Calculated properties

- Ge3Se4 (P21/m): r2SCAN+rVV10 atomic volume 25.2 Å^3/atom
- Sc3MoN5 (R-3m, rhombohedral): r²SCAN atomic volume 12.9 Å^3/atom